First-principles data

- CuPd<sub>2</sub>Ca<sub>2</sub>Ge<sub>3</sub> in Pm: rev-vdW-DF2 computed band gap 0.0 eV